Computed values

1. Nb₄C₃ (R3̄m), uniaxial strain ∥ [112̄0]: -0.5%: MEAM (force field) (remark: doubtful: the cells may differ in a second way, such as a distortion that only some of them made, so their differences needn't come from the stated change) elastic strain energy -0.106 meV atom⁻¹, axial stress under uniaxial loading (tensile positive) -1.486 GPa
2. MgCd₂Zn₂O₅ (C2/m), uniaxial strain ∥ [100]: -2.25%: MACE-MPA-0 (machine-learned potential) elastic strain energy 2.732 meV atom⁻¹, axial stress under uniaxial loading (tensile positive) -3.413 GPa
3. GeSi₆C₆Sn (R3m), uniaxial strain ∥ [112̄0]: +2%: MACE-MPA-0 (machine-learned potential) elastic strain energy 3.421 meV atom⁻¹, axial stress under uniaxial loading (tensile positive) 4.343 GPa
4. MnFe₂Pt₄Ni₅ (Pmm2), uniaxial strain ∥ [100]: +3%: PET-OMat-S (machine-learned potential) elastic strain energy 5.112 meV atom⁻¹, axial stress under uniaxial loading (tensile positive) 4.184 GPa
5. WMoS₄ (P6̄m2), -1% (0001) biaxial strain: DFT-LDA elastic strain energy 3.419 meV atom⁻¹, mean in-plane stress (negative in compression) -3.300 GPa
6. HfO₂ (P4₂/nmc), uniaxial strain ∥ [001]: +1%: DFT (PBE) elastic strain energy 0.652 meV atom⁻¹, axial stress under uniaxial loading (tensile positive) 2.581 GPa
7. Sb₂SSeI₂ (Pmn2₁), uniaxial strain ∥ [010]: +2.4%: MACE-MPA-0+D3(BJ) (machine-learned potential) elastic strain energy 1.372 meV atom⁻¹, axial stress under uniaxial loading (tensile positive) 0.582 GPa
8. Cu₂PbSnTe₄ (I4̄), ε_biax = +2.4% in the (100) plane, all other strains zero: SevenNet-0 (machine-learned potential) elastic strain energy 8.291 meV atom⁻¹, mean in-plane stress (negative in compression) 1.538 GPa
9. Al₂NP (P3m1), -1.2% (101̄0) biaxial strain: DFT-LDA elastic strain energy 2.918 meV atom⁻¹, mean in-plane stress (negative in compression) -2.872 GPa
10. MnCoNi₆ (P4/mmm), uniaxial strain ∥ [001]: -0.5%: SevenNet-l3i5 (machine-learned potential) elastic strain energy 0.117 meV atom⁻¹, axial stress under uniaxial loading (tensile positive) -0.677 GPa
11. Sc₂AgTiN₄ (P6̄m2), -0.5% (0001) biaxial strain: PET-OMAD-S (machine-learned potential) elastic strain energy 0.576 meV atom⁻¹, mean in-plane stress (negative in compression) -1.486 GPa
12. InAl₂As₃ (P3m1), uniaxial strain ∥ [0001]: +2.4%: r2SCAN meta-GGA elastic strain energy 5.395 meV atom⁻¹, axial stress under uniaxial loading (tensile positive) 2.923 GPa
13. ZrSi3O8 (P-4m2), +3% biaxial strain in the (001) plane, other dimensions held: PET-OMAD-S+D3(BJ) (machine-learned potential) elastic strain energy 26.59 meV atom⁻¹, mean in-plane stress (negative in compression) 6.772 GPa
14. Pb₂HfSnO₆ (P4mm), +0.5% (001) biaxial strain: PET-OMAD-S (machine-learned potential) elastic strain energy 0.545 meV atom⁻¹, mean in-plane stress (negative in compression) 1.254 GPa
15. PbTeO₃ (P2₁/m), +2% [010] uniaxial strain, lateral dimensions fixed: SevenNet-0 (machine-learned potential) elastic strain energy 1.770 meV atom⁻¹, axial stress under uniaxial loading (tensile positive) 1.535 GPa
16. Cu₂H₂OS (Pm), uniaxial strain ∥ [010]: -2.4%: DFT (PBE) elastic strain energy 1.090 meV atom⁻¹, axial stress under uniaxial loading (tensile positive) -1.195 GPa
17. rutile-type ZrO₂ (P4₂/mnm), -1.5% (001) biaxial strain: PET-OMat-S+D3(BJ) (machine-learned potential) elastic strain energy 6.048 meV atom⁻¹, mean in-plane stress (negative in compression) -5.096 GPa
18. Mo2S2SeTe (P3m1), -1% biaxial strain in the (0001) plane: DFT-LDA elastic strain energy 3.077 meV atom⁻¹, mean in-plane stress (negative in compression) -2.525 GPa
19. α-Si₃N₄ (P31c), uniaxial strain ∥ [112̄0]: -2.4%: GFN1-xTB (tight binding) elastic strain energy 5.005 meV atom⁻¹, axial stress under uniaxial loading (tensile positive) -5.771 GPa
20. hieratite (K₂SiF₆), +2% (001) biaxial strain: PET-OMat-S (machine-learned potential) elastic strain energy 1.221 meV atom⁻¹, mean in-plane stress (negative in compression) 0.602 GPa
21. W3MoS8 (Imm2), -1.5% uniaxial strain along [100]: PET-MAD-S 1.6+D3(BJ) (machine-learned potential) elastic strain energy 3.234 meV atom⁻¹, axial stress under uniaxial loading (tensile positive) -3.761 GPa
22. SiC₄ (R3m), -2% (0001) biaxial strain: MEAM (force field) elastic strain energy 12.43 meV atom⁻¹, mean in-plane stress (negative in compression) -14.55 GPa
23. CoNi₄Si₁₀ (Immm), ε_biax = -3% in the (100) plane, all other strains zero: PET-OMat-S (machine-learned potential) elastic strain energy 26.21 meV atom⁻¹, mean in-plane stress (negative in compression) -11.92 GPa
24. NdPd₂Si₂ (I4/mmm), ε_biax = +2.4% in the (001) plane, all other strains zero: SevenNet-0 (machine-learned potential) elastic strain energy 16.41 meV atom⁻¹, mean in-plane stress (negative in compression) 5.767 GPa
25. Hf₅Zr₂N₇ (C2/m), -1% (010) biaxial strain: PET-OMAD-S (machine-learned potential) elastic strain energy 3.741 meV atom⁻¹, mean in-plane stress (negative in compression) -5.200 GPa
26. Ga₄P₃Sb (Amm2), uniaxial strain ∥ [100]: +1%: DFT (PBEsol) elastic strain energy 0.755 meV atom⁻¹, axial stress under uniaxial loading (tensile positive) 1.118 GPa
27. IrRhPt₆ (P6̄m2), -2.4% (0001) biaxial strain: SevenNet-0 (machine-learned potential) elastic strain energy 20.99 meV atom⁻¹, mean in-plane stress (negative in compression) -9.957 GPa
28. Y₂Sc₃N₅ (C2/m), uniaxial strain ∥ [100]: +1.6%: MACE-MPA-0 (machine-learned potential) elastic strain energy 3.796 meV atom⁻¹, axial stress under uniaxial loading (tensile positive) 5.899 GPa
29. Nb₃Mo₃CoAg (R3), +1.5% (0001) biaxial strain: MACE-MPA-0 (machine-learned potential) elastic strain energy 4.609 meV atom⁻¹, mean in-plane stress (negative in compression) 2.970 GPa
30. W₂GeSi₃ (P2/m), shear strain of +1.12% between the [001] and [010] directions: PET-OMat-S (machine-learned potential) elastic strain energy 0.622 meV atom⁻¹, shear stress σs 1.265 GPa
31. Hf3Ti5N8 (P2/m), +3% biaxial strain in the (001) plane, other dimensions held: PET-OMat-S (machine-learned potential) elastic strain energy 32.76 meV atom⁻¹, mean in-plane stress (negative in compression) 15.79 GPa
32. Ta₂W₃ (Fmmm), +2% [100] uniaxial strain, lateral dimensions fixed: PET-OMat-S (machine-learned potential) elastic strain energy 7.825 meV atom⁻¹, axial stress under uniaxial loading (tensile positive) 7.262 GPa